DFT results

| compound | system | functional | remark | result |
|---|---|---|---|---|
| a-Ga2O3 | 72 Ga atoms, defect-free, quenched sample 7 | HSE06 on r2SCAN geometries | such values missed their lab check; a learned potential made the glass | mean size of the quadrupole coupling C_Q of ⁷¹Ga (over all) 17.2 MHz; mean size of the quadrupole coupling C_Q of ⁷¹Ga (over the 37 bonded to 4 O) 17.2 MHz; mean size of the quadrupole coupling C_Q of ⁷¹Ga (over the 29 bonded to 5 O) 17.3 MHz; mean size of the quadrupole coupling C_Q of ⁷¹Ga (over the 6 bonded to 6 O) 16.1 MHz |
| amorphous In-Ga-Zn-O (In:Ga:Zn = 1:3:6) | 21 Ga atoms, defect-free, quenched sample 7 | r2SCAN meta-GGA | such values missed their lab check; a learned potential made the glass | mean size of the quadrupole coupling C_Q of ⁷¹Ga (over all) 14.3 MHz; mean size of the quadrupole coupling C_Q of ⁷¹Ga (over the 20 bonded to 4 O) 14.6 MHz |